{"formula": "perovskite ThTaN3", "xc": "r²SCAN", "magnetization M [Bohr magnetons per atom]": 0.00}
{"formula": "Li4Re4O7SF16", "sg": "Pm, monoclinic", "case": "gap: HSE06, wavelength: 589, thickness: 500", "xc": "r2SCAN with independent particles and HSE06's gap", "difference in optical absorption threshold between polarizations [eV]": 0.23, "absorption coefficient at 589 nm [per μm]": 0.00, "maximum theoretical power conversion efficiency (PCE) of a solar absorber layer 500 nm thick [%]": 4.2, "high-frequency dielectric constant ε∞ in the independent-particle approximation": 3.58, "Abbe number": 13.8}
{"formula": "sodium-doped SnSe with a dopant concentration of 10^18.93 cm⁻³, grown at 345 °C and anion share 1", "xc": "HSE (33% exact exchange) defect energies in mass action", "log₁₀ of the valence-band hole concentration in cm⁻³": 18.94, "compensating charge density (log10 of the value in cm⁻³)": 13.7, "solute supersaturation Δμ [eV]": -0.0172}
{"formula": "calcium–phosphorus complex in 8 nm thick Al2Ga18In16N36", "xc": "HSE06 with charge correction, with the valence edge from PBE+U shifted to HSE06", "defect energy level relative to the valence band maximum [eV]": 0.8423}
{"formula": "KCaP", "sg": "Pnma, orthorhombic", "xc": "r2SCAN+rVV10", "magnetization M [Bohr magnetons per atom]": 0.00}
{"formula": "GaSb under +1.45% strain", "xc": "HSE with spin-orbit coupling, exact exchange interpolated by composition", "energy of the lowest X or L valley above the Γ valley [eV]": 0.253}
{"formula": "F|Si1Ge1|F at −3% strain with 20×10¹² holes per cm²", "xc": "LDA (charged gate)", "bandgap Stark shift [meV]": -68}
{"formula": "Ti3Mo2Si3", "sg": "P6_3/mcm, hexagonal", "case": "helium interstitial defect", "xc": "r²SCAN", "He binding energy (one added atom) [eV]": -2.25, "relaxation volume of one He interstitial [Å3]": 3.8, "He-induced change in net cell magnetic moment (one atom added) [Bohr magnetons]": 0.00}
{"formula": "GdRuSi", "sg": "P4/nmm", "case": "(001) surface", "xc": "RPBE", "RPBE-calculated nitrogen adsorption energy ΔE_N* [eV]": -1.00}
{"formula": "Na2LiAu3", "sg": "P6_3/mmc, hexagonal", "xc": "r²SCAN", "theoretical density [g/cm³]": 9.28, "E_compound − E_competing phases [meV per atom]": -34, "cohesive energy [eV per atom]": 2.78, "electronic density of states at the Fermi level N(EF) [per eV per atom]": 0.25}
{"formula": "Si: the Si(001) surface with 2 Ge, 1 Si and 2 H added, structure 90f02a", "xc": "r²SCAN", "ΔE vs. initial structure [eV]": -2.11}
{"formula": "(100) W2O5Cl2 surface", "sg": "Fmm2, orthorhombic", "xc": "r2SCAN+rVV10", "semilocal ionisation potential IP = E_vac − EV [eV]": 8.35, "CBM depth below vacuum (semi-local functional) [eV]": 5.94}